Calculated properties

As measured, MnB (Pnma) has a band gap of 0 eV (a metal, no gap). At the r2SCAN+DMFT at 600 K with a fixed double counting, paramagnetic level, FeB-type MnB [Pnma] (double counting: fixed, bands: r2scan, kelvin: 600) shows a paramagnetic DMFT band gap of 0.0 eV.
According to r2SCAN+rVV10, Al6Ge5 (aluminum germanide) [R-3c, No. 167] has an average volume per atom of 20 Å3/atom.
At the HSE06 level, Li2CuW2O8 (lithium copper tungsten oxide) [P-1, No. 2] shows a net magnetization of 0.0 μ_B/atom.
At the r2SCAN level, Ti7TaC8 (titanium tantalum carbide) [Fm-3m, No. 225] shows a shear modulus G of 206 GPa and a Young's modulus E of 494 GPa.